Calculated properties

Task: estimate the r2SCAN+rVV10 result for a single fluorine atom adsorbed on the clean β-Ga₂O₃(010) surface (coverage of 0.73 × 10¹⁴ cm⁻²) (remark: the gap nearly closes, so it's sensitive to the cell and method; the surface is metastable, as it has a lower form).
Answer: shortest bond from adsorbate F to surface Ga 1.93 Å

Q: What does r2SCAN+rVV10 give for atomic F adsorbed on GaN(0001), with three F for every four top Ga atoms (coverage of 0.95 × 10¹⁴ cm⁻²) (remark: a self-trapped state could be lower; the gap nearly closes, so it's sensitive to the cell and method; the slab has an unscreened polarization field; a bond of the surface opens)?
A: The shortest bond from adsorbate F to surface Ga is 2.01 Å.

Q: What does r2SCAN+rVV10 give for atomic F adsorbed on bare amorphous InGaZnO4 (coverage 0.86 per nm²) (remark: one small patch, and a learned potential made the glass)?
A: The shortest bond from adsorbate F to surface Ga is 1.80 Å.